First-principles data

With DFT-LDA, we obtain for the (001) surface of scheelite strontium tungstate (8.9 Å thick film) an electron affinity (EA) of 3.04 eV. With DFT-LDA, we obtain for the (100) surface of orthorhombic GeSc$_2$Se$_2$Te$_2$ (Imm2) (8.3 Å thick film) a surface energy σ of 0.40 J/m².